{"formula": "NiPdRhTa", "sg": "Pmmm, No. 47", "xc": "r2SCAN meta-GGA", "plasma frequency [eV]": 2.95, "rms Fermi velocity [×10⁵ m/s]": 5.86, "resistivity times mean free path [×10⁻¹⁶ Ω m²]": 37.7, "lowest plasma frequency [eV]": 2.81, "highest plasma frequency [eV]": 3.16, "resistivity times mean free path along best axis [×10⁻¹⁶ Ω m²]": 34.9}
{"formula": "BCo₄Tb", "sg": "P6/mmm, No. 191", "xc": "r2SCAN meta-GGA", "plasma frequency [eV]": 3.23, "rms Fermi velocity [×10⁵ m/s]": 3.03, "resistivity times mean free path [×10⁻¹⁶ Ω m²]": 16.9, "lowest plasma frequency [eV]": 2.80, "highest plasma frequency [eV]": 3.95, "resistivity times mean free path along best axis [×10⁻¹⁶ Ω m²]": 15.0}
{"formula": "Sc2MgRh2", "sg": "P4/mbm", "xc": "r2SCAN meta-GGA", "plasma frequency [eV]": 3.83, "rms Fermi velocity [×10⁵ m/s]": 5.50, "resistivity times mean free path [×10⁻¹⁶ Ω m²]": 19.9, "lowest plasma frequency [eV]": 3.72, "highest plasma frequency [eV]": 4.04, "resistivity times mean free path along best axis [×10⁻¹⁶ Ω m²]": 18.3}
{"formula": "Ba₃NiZn₂", "sg": "Pnma, No. 62", "xc": "r2SCAN meta-GGA", "plasma frequency [eV]": 1.68, "rms Fermi velocity [×10⁵ m/s]": 2.11, "resistivity times mean free path [×10⁻¹⁶ Ω m²]": 39.8, "lowest plasma frequency [eV]": 1.31, "highest plasma frequency [eV]": 1.94, "resistivity times mean free path along best axis [×10⁻¹⁶ Ω m²]": 31.7}
{"formula": "Zr2BCl2", "sg": "R-3m", "xc": "r2SCAN+rVV10", "plasma frequency [eV]": 3.83, "rms Fermi velocity [×10⁵ m/s]": 6.87, "resistivity times mean free path [×10⁻¹⁶ Ω m²]": 23.1, "lowest plasma frequency [eV]": 0.40, "highest plasma frequency [eV]": 4.68, "resistivity times mean free path along best axis [×10⁻¹⁶ Ω m²]": 15.5}
{"formula": "Ge₉La₂", "sg": "Pmmn, No. 59", "xc": "r2SCAN meta-GGA", "plasma frequency [eV]": 3.48, "rms Fermi velocity [×10⁵ m/s]": 6.04, "resistivity times mean free path [×10⁻¹⁶ Ω m²]": 25.9, "lowest plasma frequency [eV]": 1.67, "highest plasma frequency [eV]": 4.50, "resistivity times mean free path along best axis [×10⁻¹⁶ Ω m²]": 15.9}
{"formula": "Y3ScRh8", "sg": "R3m", "xc": "r2SCAN meta-GGA", "plasma frequency [eV]": 3.60, "rms Fermi velocity [×10⁵ m/s]": 4.19, "resistivity times mean free path [×10⁻¹⁶ Ω m²]": 16.6, "lowest plasma frequency [eV]": 3.50, "highest plasma frequency [eV]": 3.64, "resistivity times mean free path along best axis [×10⁻¹⁶ Ω m²]": 16.1}
{"formula": "VNi2PdPt", "sg": "P21/m", "xc": "r2SCAN meta-GGA", "plasma frequency [eV]": 2.87, "rms Fermi velocity [×10⁵ m/s]": 2.45, "resistivity times mean free path [×10⁻¹⁶ Ω m²]": 16.5, "lowest plasma frequency [eV]": 2.14, "highest plasma frequency [eV]": 3.22, "resistivity times mean free path along best axis [×10⁻¹⁶ Ω m²]": 13.5}
{"formula": "VW", "sg": "Imma, No. 74", "xc": "r2SCAN meta-GGA", "plasma frequency [eV]": 6.53, "rms Fermi velocity [×10⁵ m/s]": 5.25, "resistivity times mean free path [×10⁻¹⁶ Ω m²]": 6.84, "lowest plasma frequency [eV]": 5.77, "highest plasma frequency [eV]": 7.06, "resistivity times mean free path along best axis [×10⁻¹⁶ Ω m²]": 5.85}
{"formula": "MgSSc₃", "sg": "Pm3̄m, No. 221", "xc": "r2SCAN meta-GGA", "plasma frequency [eV]": 2.57, "rms Fermi velocity [×10⁵ m/s]": 3.17, "resistivity times mean free path [×10⁻¹⁶ Ω m²]": 23.8}
{"formula": "MoNTa", "sg": "P4/nmm, No. 129", "xc": "r2SCAN meta-GGA", "plasma frequency [eV]": 5.54, "rms Fermi velocity [×10⁵ m/s]": 7.88, "resistivity times mean free path [×10⁻¹⁶ Ω m²]": 13.2, "lowest plasma frequency [eV]": 2.05, "highest plasma frequency [eV]": 6.63, "resistivity times mean free path along best axis [×10⁻¹⁶ Ω m²]": 9.32}
{"formula": "FePt₅Rh₂", "sg": "Fmmm, No. 69", "xc": "r2SCAN meta-GGA", "plasma frequency [eV]": 5.07, "rms Fermi velocity [×10⁵ m/s]": 3.78, "resistivity times mean free path [×10⁻¹⁶ Ω m²]": 8.46, "lowest plasma frequency [eV]": 4.91, "highest plasma frequency [eV]": 5.16, "resistivity times mean free path along best axis [×10⁻¹⁶ Ω m²]": 8.28}